First-principles data

| Formula | Space group | Case | Theory | Remark | Result |
|---|---|---|---|---|---|
| α-quartz silicon dioxide | P3221 | Cr-for-Si substitution (CrSi), net magnetization 3 μB (q = -1), 4 μB (q = -2), metastable geometry for q = -2 | HSE06 | - | mass-weighted displacement ΔQ between charge states -1 and -2 3.30 amu^½ Å; max. atomic displacement, -1/-2 0.35 Å |
| monoclinic HfO2 | P21/c | Pd on Hf's site, net spin 1 μB at charge +1 and 0 μB at charge 0 | HSE06 | - | mass-weighted displacement ΔQ between charge states +1 and 0 3.12 amu^½ Å; max. atomic displacement, +1/0 0.16 Å |
| 4H-silicon carbide | P63mc | complex formed by a vacancy on the Si sublattice and a vacancy on the Si sublattice (VSi–VSi), Si(k) and Si(k) sites, total magnetization 3 μ_B (q = -1) and 4 μ_B (q = -2) | HISS | the same atoms are lower as another defect; the spin is unsure; the pair isn't bound at some charges | mass-weighted displacement ΔQ between charge states -1 and -2 3.59 amu^½ Å; max. atomic displacement, -1/-2 0.49 Å |
| β-silicon nitride | P63/m | interstitial Fe atom (Fe_i), total magnetization (μB): 2 for q = -2, 1 for q = -3 | DD-r2SCAN | the same atoms are lower as another defect; may be a broken-symmetry spin state | mass-weighted displacement ΔQ between charge states -2 and -3 2.68 amu^½ Å; max. atomic displacement, -2/-3 0.26 Å |
| diamond cubic silicon | - | complex formed by an interstitial H atom and a substitutional Ag atom (H_i–Ag_Si), total magnetization (μB): 1 for q = +1, 2 for q = 0 | HSE06 | the spin is unsure | mass-weighted displacement ΔQ between charge states +1 and 0 2.17 amu^½ Å; max. atomic displacement, +1/0 0.15 Å |
| alpha-aluminum oxide | - | Rh-for-Al substitution (RhAl), total magnetization (μB): 2 for q = +2, 1 for q = +1 | HISS | - | mass-weighted displacement ΔQ between charge states +2 and +1 1.09 amu^½ Å; max. atomic displacement, +2/+1 0.13 Å |